- a single Mo adatom on Cu(111) with Ge in a quarter of its top layer: transition-state theory on r2SCAN+rVV10 (remark: not checked against measurements; the added element's arrangement is assumed; only a scale, as the barrier is under 3 kT) Γ_hop per path in the easiest direction at 25 °C 1.4e+11 s⁻¹, Γ_hop per path in the easiest direction at 100 °C 2.4e+11 s⁻¹, Γ_hop per path in the easiest direction at 250 °C 4.5e+11 s⁻¹, Γ_hop per path in the easiest direction at 400 °C 6.3e+11 s⁻¹
- single tungsten adatom on ruthenium (0001) subjected to 1.5% in-plane biaxial compression: transition-state theory on RPBE with r2SCAN+rVV10's prefactor (remark: not checked against measurements) Γ_hop per path in the easiest direction at 25 °C 120 s⁻¹, Γ_hop per path in the easiest direction at 100 °C 14000 s⁻¹, Γ_hop per path in the easiest direction at 250 °C 3.3e+06 s⁻¹, Γ_hop per path in the easiest direction at 400 °C 6.7e+07 s⁻¹